Simulation summary

compound & symmetry & system & functional & theoretical E_g [eV] \\
\hline
HgCu₂SiS₂TeSe & P1, no. 1 & (001) biaxial strain, ε = -3% & HSE06 & 1.37 \\
Al₇As₃Bi₄ & R3m, no. 160 & - & MGGAC & 0.80 \\
Sn₄Ni₂Co & R3̄m, no. 166 & - & GGA-PBEsol & 0.00 \\
SrZrSb & I4/mmm & +1.2% biaxial strain in the (001) plane & r²SCAN & 0.00 \\
BaAl2HfO6 & P4/mmm & - & r²SCAN0 & 4.47 \\
Mg4S2SeTe & P3m1 & +2% biaxial strain in the (0001) plane, other dimensions held & GW (G0W0 from PBE) & 2.80 \\
Nb3W5 & Im-3m & -3.6% biaxial strain in the (001) plane, other dimensions held & HSE06 & 0.00 \\
C₆H₇NO₃ & P2₁/m, no. 11 & at 1.5 gigapascals & r²SCAN+rVV10 & 3.20 \\
BaHfAsPO8 & Cm & +2.4% biaxial strain in the (100) plane & mBJ & 6.25 \\
trifluoroiodomethane & Cmc2₁, no. 36 & - & RS-DDH & 6.75 \\
GeSb₆S₁₀ & R3̄m, no. 166 & at 0.5 gigapascals & HSE06 & 0.73 \\
GeSiO4 & P1 & - & AM05 & 4.59 \\
Ta₃P₄ & Immm, no. 71 & - & r²SCAN & 0.00 \\
Mn₂GeSe₄ & I4̄2m, no. 121 & -0.8% strain applied along the [001] axis & GGA-PBEsol & 0.72 \\
Ga₂Ag₇ & P3̄m1, no. 164 & +2% strain along [0001], no Poisson relaxation & GGA-PBEsol & 0.00 \\
Al₂NiPd₆ & Fmmm, no. 69 & - & WC & 0.00 \\